Simulation summary

Crystal, Space group, Functional, Bulk modulus [GPa]
YLuH2O2S2, Pm, DFT-PBEsol, 77
Sc3RhGaAl2Sn2, Amm2, PET-OMat-S (machine-learned potential), 83
ZnSbTe2Cl, #12, PET-MAD-S 1.6 (machine-learned potential), 24
Mg6Pt2Ag, P-3m1, DFT-PBEsol, 75